hybrid DFT (HSE06) run on monoclinic ZrO2 (P21/c), Si-for-Zr substitution adjacent to a Ti-for-Zr substitution, charge +1, spin 1/2, about C1 symmetry, nucleus: O with 1 Si at 1.67 Å and 2 Zr at 2.46 to 2.64 Å, 2.14 Å from the atom with the most spin (remark: a lower, rearranged state exists) finished: PAW-sphere p spin population of the atom = 0.349 electrons
HSE06 on r2SCAN geometries run on amorphous indium zinc oxide with an atomic In:Zn ratio of 5:1, O atom (bonded to 4 In; 3.97 Å from the defect) at interstitial H (charge -1; as H on metal; nearest metals In at 1.8 Å, In at 2.1 Å, In at 2.8 Å, In at 3.1 Å and In at 3.2 Å) (remark: such values missed their lab check; a learned potential made the glass; usually not the lowest form at this charge) finished: C_Q(¹⁷O) = 1.87 MHz
PBEsol on r2SCAN geometries run on TiSi (Pnma), Cd on Ti's site, rich limits set by the pure elements or spontaneous vacancies, ignoring other compounds (remark: not checked against measurements) finished: heat of solution of bulk cadmium at the Ti-rich limit = 3.80 eV, heat of solution of bulk cadmium at the Si-rich limit = 2.09 eV
r2SCAN+rVV10 run on polar orthorhombic (Pca21) Hf0.5Zr0.5O2 with uncompensated vacancies on 1.56% of the O sites, (111) film at 0% biaxial strain, one quasi-random Hf16Zr16O63 cell, uniform polarization reversal with the polar and spacer layers swapping roles finished: transition-state volume per cation = 33.50 Å³, calculated VBM–CBM gap (at the transition state) = 1.66 eV
RPBE run on the Σ11 (332)[1-10] symmetric tilt grain boundary in bcc Mo, pulled along its normal at 0 K with the lateral lattice held, 38-site bicrystal 4.5 Å across at its narrowest with boundaries 13 Å apart (remark: not checked against measurements) finished: Δσ_ITS relative to the perfect crystal pulled along the same direction in its primitive cell = -39.3 %
DFT (r2SCAN) run on Si dangling bond (backed by two O and one Si) with As in place of the Si near the interface of SiO2 on Si0.75Ge0.25(110) strained to Si, 1.4 Å from interface 1 on the amorphous SiO2 side (remark: one site in one model; not checked against measurements) finished: passivation reaction energy (negative if exothermic) exchanging atoms with grey As and Si (Fermi level at mid-gap of Si0.75Ge0.25) = 1.28 eV
RPBE on r2SCAN geometries run on HfB2 (P6/mmm), Fe-for-B substitution finished: μ(Fe) = 0.74 μ_B
DD-RSH-CAM run on normal spinel MgAl2O4, interstitial P atom (remark: a lower state may be missing; the host's gap may be too wide; this method missed its lab check) finished: ε(0/−1) − Ev = 6.47 eV, Ec − ε(0/−1) = 2.76 eV